r²SCAN gives a defect pair of an interstitial hydrogen atom and a substitutional nitrogen impurity at the oxygen site in zinc oxide (charge 0, atom: Zn with 3 O at 1.98 to 1.99 Å and 1 N at 2.02 Å, 2.0 Å from the defect) a Bader charge of Zn (ground state) of 1.29 e and a change in the Bader charge of Zn (from the perfect crystal) of 0.02 e.
r2SCAN on r2SCAN+rVV10 geometries predicts that a Zn atom (in HOZn; bonded to O, and to 3 O of the surface) of the adsorbed product of the step O-ZnEt* + H2O → O-Zn(OH)* + C2H6 (earlier: ZnEt2 binds at O-H and loses Et as C2H6) on amorphous InGaZnO₄ bearing 6.9 OH groups per square nanometer (adsorption density 0.86 nm⁻²) (remark: one small patch, and a learned potential made the glass; the surface is metastable, as it has a lower form; the product may have lower forms) has a Bader charge of Zn (ground state) of 1.29 e, a Bader charge of Zn (with the core hole, counting its charge) of 1.89 e and an adsorbate's gain of Bader electrons with the core hole (which overstates the charge transfer) of 0.34.